HSE06 on r2SCAN geometries predicts that an O atom (bonded to 3 In; 3.71 Å from the defect) at an O vacancy with one H 2.0 Å away (charge -1; as H on metal; the missing O was bonded to 3 In; the metals nearest to the vacant site are In at 1.7 Å, In at 1.7 Å, In at 2.2 Å, Ga at 3.6 Å and Ga at 3.6 Å) in amorphous 3:1:2 indium-gallium-zinc oxide (remark: such values missed their lab check; a learned potential made the glass; metals trap two of the electrons, and in HSE06 such forms are almost never as stable as charge +1) has a ¹⁷O NMR quadrupolar coupling parameter C_Q of 4.38 MHz. LAK on r2SCAN geometries gives an O atom (bonded to 1 In and 3 Zn; 2.95 Å from the defect) at an O vacancy (charge +2; the missing O was bonded to 2 In and 2 Zn; nearest metals In at 2.2 Å, Zn at 2.2 Å, In at 2.4 Å, Zn at 2.5 Å and Zn at 3.2 Å) in amorphous indium zinc oxide with an atomic In:Zn ratio of 1:5 (remark: such values missed their lab check; a learned potential made the glass; the structure isn't a minimum in HSE06) a ¹⁷O NMR quadrupolar coupling parameter C_Q of -1.74 MHz. DFT-r2SCAN gives an O atom (bonded to 2 In and 1 Zn; to 2 In and 2 Zn without the defect; 1.73 Å from the defect) at interstitial H (charge -1; as a hydroxyl; nearest metals Zn at 2.2 Å, Zn at 2.4 Å, Zn at 2.5 Å, In at 3.0 Å and In at 3.1 Å) in amorphous 3:2:1 indium-gallium-zinc oxide (remark: such values missed their lab check; a learned potential made the glass; the structure isn't a minimum in HSE06; it may ionize in a larger cell; metals trap two of the electrons, and in HSE06 such forms are almost never as stable as charge +1) a ¹⁷O NMR quadrupolar coupling parameter C_Q of 2.56 MHz and an EFG asymmetry parameter η of 0.64. HSE06 on r2SCAN geometries predicts that an O atom (neighbours Ga at 1.87 Å (which has 4 O), Ga at 1.95 Å (5 O), Ga at 1.98 Å (4 O); 2.55 Å from the defect) at an O vacancy holding one H (charge -1; as H on metal; the missing O was bonded to 3 Ga; nearest metals Ga at 1.6 Å, Ga at 1.7 Å, Ga at 2.2 Å, Ga at 3.2 Å and Ga at 3.3 Å) in amorphous gallium zinc oxide with an atomic Ga:Zn ratio of 5:1 (remark: such values missed their lab check; a learned potential made the glass; metals trap two of the electrons) has a ¹⁷O NMR quadrupolar coupling parameter C_Q of 5.78 MHz and an EFG asymmetry parameter η of 0.70. HSE06 on r2SCAN geometries predicts that an O atom (bonded to 3 In and 1 Zn; 3.03 Å from the defect) at an O vacancy holding one H (charge +1; as H on metal; the missing O was bonded to 2 In and 2 Zn; nearest metals Zn at 1.9 Å, In at 2.2 Å, In at 2.3 Å, Zn at 2.7 Å and In at 3.8 Å) in amorphous indium zinc oxide with an atomic In:Zn ratio of 5:1 (remark: such values missed their lab check; a learned potential made the glass) has a ¹⁷O NMR quadrupolar coupling parameter C_Q of -1.97 MHz. HSE06 on r2SCAN geometries predicts that an O atom (bonded to 4 In; 2.86 Å from the defect) at interstitial H (charge -1; as a hydroxyl; nearest metals Ga at 2.4 Å, Zn at 2.5 Å, In at 2.6 Å, In at 2.8 Å and In at 2.9 Å) in amorphous 3:1:1 indium-gallium-zinc oxide (remark: such values missed their lab check; a learned potential made the glass; it may ionize in a larger cell; metals trap two of the electrons, and in HSE06 such forms are almost never as stable as charge +1; includes a lasting rearrangement of the glass; the sign means little, as η is near 1) has a ¹⁷O NMR quadrupolar coupling parameter C_Q of 2.87 MHz. DFT-r2SCAN predicts that an O atom (bonded to 1 Ga and 3 Zn; 2.96 Å from the defect) at interstitial H (charge -1; as H on metal; nearest metals Zn at 1.7 Å, Zn at 1.7 Å, Zn at 3.1 Å, Zn at 3.1 Å and Zn at 3.3 Å) in amorphous 1:3:6 indium-gallium-zinc oxide (remark: such values missed their lab check; a learned potential made the glass; usually not the lowest form at this charge; the sign means little, as η is near 1) has a ¹⁷O NMR quadrupolar coupling parameter C_Q of -2.13 MHz and an EFG asymmetry parameter η of 0.93. HSE06 on r2SCAN geometries gives an O atom (bonded to 1 In and 3 Zn; 3.30 Å from the defect) at an O vacancy (charge +2; the missing O was bonded to 1 In and 3 Zn; nearest metals Zn at 2.4 Å, In at 2.4 Å, Zn at 2.5 Å, Zn at 2.7 Å and Zn at 2.9 Å) in amorphous In-Zn oxide (In:Zn = 1:3) (remark: such values missed their lab check; a learned potential made the glass) a ¹⁷O NMR quadrupolar coupling parameter C_Q of -0.84 MHz. DFT-r2SCAN predicts that an O atom (bonded to 4 In; 2.75 Å from the defect) at an O vacancy holding one H (charge +1; as H on metal; the missing O was bonded to 4 In; nearest metals In at 1.9 Å, In at 2.1 Å, In at 2.4 Å, In at 2.6 Å and In at 3.3 Å) in amorphous indium zinc oxide with an atomic In:Zn ratio of 2:1 (remark: such values missed their lab check; a learned potential made the glass) has a ¹⁷O NMR quadrupolar coupling parameter C_Q of -2.22 MHz and an EFG asymmetry parameter η of 0.76. LAK on r2SCAN geometries gives an O atom (bonded to 2 In and 1 Ga; 2.95 Å from the defect) at an O vacancy (charge 0; the missing O was bonded to 1 In and 2 Ga; nearest metals Ga at 1.5 Å, In at 1.5 Å, Ga at 2.5 Å, Ga at 3.3 Å and In at 3.4 Å) in amorphous indium gallium oxide with an atomic In:Ga ratio of 1:2 (remark: such values missed their lab check; a learned potential made the glass) a ¹⁷O NMR quadrupolar coupling parameter C_Q of 5.02 MHz. DFT-r2SCAN predicts that an O atom (bonded to 2 Ga and 2 Zn; 3.98 Å from the defect) at an O vacancy holding one H (charge +1; as H on metal; the missing O was bonded to 1 In, 1 Ga and 1 Zn; nearest metals Zn at 1.9 Å, In at 2.2 Å, In at 3.0 Å, Zn at 3.1 Å and Zn at 3.1 Å) in amorphous 2:1:3 indium-gallium-zinc oxide (remark: such values missed their lab check; a learned potential made the glass; includes a lasting rearrangement of the glass) has a ¹⁷O NMR quadrupolar coupling parameter C_Q of -4.11 MHz and an EFG asymmetry parameter η of 0.67. LAK on r2SCAN geometries predicts that an O atom (bonded to 1 In and 2 Ga at 1.84 to 2.23 Å) in amorphous In-Ga-Zn oxide (In:Ga:Zn = 1:4:1) (defect-free, quenched sample 4) (remark: such values missed their lab check; a learned potential made the glass) has a ¹⁷O NMR quadrupolar coupling parameter C_Q of 4.80 MHz. LAK on r2SCAN geometries gives an O atom (bonded to 3 Ga at 1.87 to 1.92 Å) in amorphous Ga2O3 (defect-free, quenched sample 7) (remark: such values missed their lab check; a learned potential made the glass) a ¹⁷O NMR quadrupolar coupling parameter C_Q of 5.43 MHz. LAK on r2SCAN geometries gives an O atom (neighbours Zn at 1.86 Å (which has 2 O), Zn at 1.90 Å (4 O), Zn at 2.05 Å (4 O), Zn at 2.10 Å (4 O); 2.67 Å from the defect) at an O vacancy (charge 0; the missing O was bonded to 1 Ga and 3 Zn; nearest metals Zn at 1.4 Å, Ga at 1.7 Å, Zn at 2.5 Å, Zn at 2.7 Å and Zn at 2.8 Å) in amorphous Ga-Zn oxide (Ga:Zn = 1:2) (remark: such values missed their lab check; a learned potential made the glass) a ¹⁷O NMR quadrupolar coupling parameter C_Q of -2.48 MHz and an EFG asymmetry parameter η of 0.58. LAK on r2SCAN geometries gives an O atom (bonded to 3 Ga at 1.82 to 1.90 Å) (the lower in coupling of 2 such) in amorphous In-Ga oxide (In:Ga = 1:5) (defect-free, quenched sample 4) (remark: such values missed their lab check; a learned potential made the glass) a ¹⁷O NMR quadrupolar coupling parameter C_Q of 3.53 MHz. LAK on r2SCAN geometries gives an O atom (bonded to 2 In and 1 Ga at 1.81 to 2.18 Å) in amorphous indium gallium oxide with an atomic In:Ga ratio of 3:1 (quenched sample no. 8, free of defects) (remark: such values missed their lab check; a learned potential made the glass) a ¹⁷O NMR quadrupolar coupling parameter C_Q of 2.72 MHz. HSE06 on r2SCAN geometries predicts that an O atom (bonded to 2 In and 2 Ga; 3.32 Å from the defect) at interstitial H (charge +1; as a hydroxyl; nearest metals Ga at 2.6 Å, In at 2.7 Å, In at 2.7 Å, Zn at 3.2 Å and Ga at 3.2 Å) in amorphous 2:3:1 indium-gallium-zinc oxide (remark: such values missed their lab check; a learned potential made the glass; includes a lasting rearrangement of the glass) has a ¹⁷O NMR quadrupolar coupling parameter C_Q of 3.00 MHz. LAK on r2SCAN geometries predicts that an O atom (bonded to 1 In, 1 Ga and 1 Zn; 2.95 Å from the defect) at an O vacancy (charge +2; the missing O was bonded to 2 In, 1 Ga and 1 Zn; nearest metals In at 2.3 Å, Zn at 2.5 Å, Ga at 2.8 Å, In at 2.8 Å and Ga at 3.0 Å) in amorphous In-Ga-Zn oxide (In:Ga:Zn = 1:1:2) (remark: such values missed their lab check; a learned potential made the glass) has a ¹⁷O NMR quadrupolar coupling parameter C_Q of 4.17 MHz. LAK on r2SCAN geometries gives an O atom (bonded to 1 In and 3 Zn; 3.38 Å from the defect) at an O vacancy holding one H (charge +1; as H on metal; the missing O was bonded to 4 Zn; nearest metals Zn at 1.9 Å, Zn at 1.9 Å, Zn at 2.4 Å, Zn at 3.1 Å and Zn at 3.2 Å) in amorphous indium zinc oxide with an atomic In:Zn ratio of 1:2 (remark: such values missed their lab check; a learned potential made the glass) a ¹⁷O NMR quadrupolar coupling parameter C_Q of -3.27 MHz. DFT-r2SCAN predicts that an O atom (bonded to 2 Ga and 1 Zn; 3.54 Å from the defect) at interstitial H (charge +1; as a hydroxyl; nearest metals Zn at 2.3 Å, Ga at 2.4 Å, Zn at 2.5 Å, Ga at 2.7 Å and Ga at 3.2 Å) in amorphous Ga-Zn oxide (Ga:Zn = 2:1) (remark: such values missed their lab check; a learned potential made the glass; includes a lasting rearrangement of the glass) has a ¹⁷O NMR quadrupolar coupling parameter C_Q of 5.93 MHz and an EFG asymmetry parameter η of 0.87. r2SCAN with semicore states gives an O atom (bonded to 4 In at 2.14 to 2.29 Å) (the higher in coupling of 2 such) in In2O3 in the amorphous state (quenched sample no. 5, free of defects) (remark: such values missed their lab check; a learned potential made the glass) a ¹⁷O NMR quadrupolar coupling parameter C_Q of 2.07 MHz. LAK on r2SCAN geometries gives an O atom (bonded to 1 In, 2 Ga and 1 Zn; to 1 In, 1 Ga and 1 Zn without the defect; 1.77 Å from the defect) at an O vacancy (charge +2; the missing O was bonded to 1 In and 2 Ga; nearest metals Ga at 1.7 Å, Ga at 2.2 Å, In at 2.3 Å, Zn at 3.1 Å and In at 3.3 Å) in amorphous 2:1:1 indium-gallium-zinc oxide (remark: such values missed their lab check; a learned potential made the glass; includes a lasting rearrangement of the glass) a ¹⁷O NMR quadrupolar coupling parameter C_Q of 5.21 MHz. LAK on r2SCAN geometries predicts that an O atom (bonded to 2 In, 1 Ga and 1 Zn; 3.93 Å from the defect) at an O vacancy with one H 2.7 Å away (charge -1; as H on metal; the missing O was bonded to 2 In and 1 Zn; the metals nearest to the vacant site are Zn at 1.7 Å, In at 1.7 Å, In at 2.3 Å, Zn at 3.2 Å and In at 3.3 Å) in low-density amorphous InGaZnO4 (5.53 g/cm³) (remark: such values missed their lab check; a learned potential made the glass; metals trap two of the electrons, and in HSE06 such forms are almost never as stable as charge +1) has a ¹⁷O NMR quadrupolar coupling parameter C_Q of 1.33 MHz. DFT-r2SCAN predicts that an O atom (bonded to 1 In and 2 Zn; 3.79 Å from the defect) at interstitial H (charge -1; as a hydroxyl; nearest metals Ga at 2.4 Å, Ga at 2.7 Å, Ga at 2.7 Å, Zn at 2.7 Å and Zn at 2.7 Å) in amorphous 1:3:2 indium-gallium-zinc oxide (remark: such values missed their lab check; a learned potential made the glass; metals trap two of the electrons, and in HSE06 such forms are almost never as stable as charge +1; includes a lasting rearrangement of the glass) has a ¹⁷O NMR quadrupolar coupling parameter C_Q of 5.57 MHz and an EFG asymmetry parameter η of 0.47. DFT-r2SCAN gives an O atom (neighbours Ga at 1.84 Å (which has 4 O), Zn at 1.91 Å (3 O), Zn at 1.99 Å (4 O); 3.03 Å from the defect) at an O vacancy (charge +2; the missing O was bonded to 1 Ga and 3 Zn; nearest metals Zn at 2.3 Å, Zn at 2.4 Å, Zn at 2.5 Å, Ga at 3.1 Å and Zn at 3.4 Å) in amorphous gallium zinc oxide with an atomic Ga:Zn ratio of 1:5 (remark: such values missed their lab check; a learned potential made the glass; includes a lasting rearrangement of the glass) a ¹⁷O NMR quadrupolar coupling parameter C_Q of -3.09 MHz and an EFG asymmetry parameter η of 0.86. LAK on r2SCAN geometries predicts that an O atom (bonded to 3 In at 2.02 to 2.11 Å) in amorphous 10:1:1 indium-gallium-zinc oxide (quenched sample no. 6, free of defects) (remark: such values missed their lab check; a learned potential made the glass) has a ¹⁷O NMR quadrupolar coupling parameter C_Q of 3.45 MHz. LAK on r2SCAN geometries predicts that an O atom (bonded to 1 In and 2 Ga; 3.41 Å from the defect) at an O vacancy (charge 0; the missing O was bonded to 3 Ga; nearest metals Ga at 1.4 Å, Ga at 1.9 Å, Ga at 2.3 Å, In at 3.4 Å and Ga at 3.7 Å) in amorphous indium gallium oxide with an atomic In:Ga ratio of 1:1 (remark: such values missed their lab check; a learned potential made the glass) has a ¹⁷O NMR quadrupolar coupling parameter C_Q of 5.54 MHz. HSE06 on r2SCAN geometries gives an O atom (bonded to 1 In, 1 Ga and 1 Zn; 3.25 Å from the defect) at two interstitial H from a split H2 (charge 0; as one H on metal and a hydroxyl; the metals nearest to either H are Zn at 1.7 Å, Zn at 1.8 Å, In at 2.7 Å, Zn at 2.7 Å and Zn at 2.7 Å) in amorphous In-Ga-Zn oxide (In:Ga:Zn = 5:1:6) (remark: such values missed their lab check; a learned potential made the glass) a ¹⁷O NMR quadrupolar coupling parameter C_Q of 5.17 MHz. LAK on r2SCAN geometries predicts that an O atom (bonded to 3 In and 1 Zn; 3.68 Å from the defect) at interstitial H (charge -1; as a hydroxyl; nearest metals Zn at 2.4 Å, Zn at 2.5 Å, Zn at 2.8 Å, Zn at 2.8 Å and Zn at 2.8 Å) in amorphous indium zinc oxide with an atomic In:Zn ratio of 1:1 (remark: such values missed their lab check; a learned potential made the glass; it may ionize in a larger cell; metals trap two of the electrons, and in HSE06 such forms are almost never as stable as charge +1) has a ¹⁷O NMR quadrupolar coupling parameter C_Q of -2.12 MHz. DFT-r2SCAN predicts that an O atom (bonded to 1 In, 1 Ga and 1 Zn; 3.15 Å from the defect) at an O vacancy holding one H (charge +1; as H on metal; the missing O was bonded to 1 In and 2 Ga; nearest metals Ga at 1.7 Å, In at 2.7 Å, Ga at 2.9 Å, Ga at 3.0 Å and Zn at 3.1 Å) in amorphous 1:2:1 indium-gallium-zinc oxide (remark: such values missed their lab check; a learned potential made the glass) has a ¹⁷O NMR quadrupolar coupling parameter C_Q of 5.23 MHz and an EFG asymmetry parameter η of 0.56. DFT-r2SCAN predicts that an O atom (bonded to 4 In; to 3 In without the defect; 2.55 Å from the defect) at interstitial H (charge -1; as a hydroxyl; nearest metals Zn at 2.3 Å, In at 2.6 Å, In at 2.6 Å, Zn at 2.9 Å and In at 3.0 Å) in amorphous In-Ga-Zn oxide (In:Ga:Zn = 4:1:1) (remark: such values missed their lab check; a learned potential made the glass; it may ionize in a larger cell; metals trap two of the electrons, and in HSE06 such forms are almost never as stable as charge +1) has a ¹⁷O NMR quadrupolar coupling parameter C_Q of 2.90 MHz and an EFG asymmetry parameter η of 0.46.